Computed values

Al₄Se₃ (space group R3̄m, #166) / rev-vdW-DF2 / E_form: -0.38 eV atom⁻¹